* AlGa₅PSb₅ (P1, No. 1), Liᵢ×, 24-atom supercell: hybrid DFT (HSE06) calculated HOMO-LUMO energy gap ΔE_HL 0.000 eV
* Rb2KTaNb2O9 (P3m1): DFT (r2SCAN) ω_max(Γ) of the simulation cell 875.2 cm-1, ΔE_mix vs. P3m1 Rb₂KNb₃O₉ and P3m1 Rb₂KTa₃O₉ 2.629 meV atom⁻¹